Simulation summary

[r2SCAN molecular dynamics] amorphous SiO2 with 2.1 OSiMe3 and 2.1 OH per nm², recoil ejection of H from the surface, outermost H coordinated to 1 C of the surface, one run after a 4.964 eV kick straight out along the normal, lateral cell area 1.45 nm², 0 K (remark: a learned potential made the glass): peak retarding force on the recoiling hydrogen atom = 4.42 eV/Å, outward normal displacement of H at peak force = 0.53 angstrom, zenith angle of the direction of travel as the ejected H clears the surface = 60 degrees, lateral KE of the ejected H as it comes clear = 0.07 eV, E_kin of the slab at the instant the ejected H clears the surface = 0.28 eV, maximum atomic displacement in the slab as the H atom clears the surface = 1.63 angstrom
[LAK] V_O defect in a stack of m-HfO2(010) sandwiched between TiN(001) electrodes, with added O at an areal density of 7.5 nm⁻², in monoclinic HfO2, 4.1 Å from the outermost electrode layer at interface 1, site with 3 Hf nearest neighbours, areal density 9.4×10¹³ cm⁻² (remark: one site in one model; the defect moves or rebonds away from this site; includes another atom's leaving its site; only metastable here; includes a wider rearrangement of the stack; not checked against measurements): formation energy with EF at the electrode Fermi level, relative to O2 molecules = 1.87 eV, electrode scavenging energy for this O, substituting an interior N that is pushed to or towards the interface, negative if favorable = 1.30 eV, oxygen scavenging energy of this site, with the O filling an existing N vacancy of the electrode (negative = favorable) = -3.31 eV, reaction energy for moving this site's oxygen atom to the nearer interface (negative = exothermic) = -0.38 eV
[r2SCAN + spin-orbit coupling + Boltzmann transport with a constant mean free path] SrAg4Sb2 in R-3m, r2SCAN structure (remark: the same calculation in r2SCAN missed its lab check; the mean Hall coefficient's sign depends on the scattering that is assumed): ordinary RH at 295 K (H ∥ a, low-field limit, negative if electron-like) = -41.2 ×10⁻¹⁰ m³/C, initial slope dρ_H/dB of the ordinary Hall resistivity at 295 K for B ∥ c (negative if electron-like) = 36.0 ×10⁻¹⁰ m³/C, orientation-averaged normal Hall coefficient at 295 K (low field, negative for n-type conduction) = -15.5 ×10⁻¹⁰ m³/C
[DFT (r2SCAN)] amorphous In-Ga mixed oxide with a molar In-to-Ga ratio of 2:1, O atom (bonded to 4 In; 2.40 Å from the defect) at interstitial H (charge +1; as a hydroxyl; nearest metals In at 2.5 Å, In at 2.6 Å, Ga at 2.6 Å, In at 2.6 Å and In at 2.7 Å) (remark: such values missed their lab check; a learned potential made the glass): nuclear quadrupole coupling constant C_Q of ¹⁷O = 2.65 MHz, asymmetry parameter of the nuclear quadrupole interaction = 0.39